## gas-phase dissociative electron attachment e⁻ + Si2Me6 → SiMe2(SiMe3) + CH3⁻
CCSD(T)//ωB97X-D3(BJ) results
remark: not checked against measurements
thermodynamic energy threshold E_thr at 0 K: 3.69 eV

## IrOBr + O⁻ channel of DEA to gaseous IrO2Br
CCSD(T)//ωB97X-D3(BJ) results
remark: not checked against measurements; some of this molecule's thresholds have a large triples correction; spin-contaminated
thermodynamic energy threshold E_thr at 0 K: 3.62 eV

## the gas-phase ion-pair formation e⁻ + RuI2(CO) → RuI2⁻ + CO⁺ + e⁻
ωB97M-V//ωB97X-D3(BJ) results
remark: not checked against measurements
thermodynamic energy threshold E_thr at 0 K: 12.45 eV

## process Ta(O)H2(g) + e⁻ → Ta(O)H(g) + H⁺(g) + 2e⁻
ωB97M-V//ωB97X-D3(BJ) results
remark: not checked against measurements; a ground state's spin is unsure
thermodynamic energy threshold E_thr at 0 K: 16.78 eV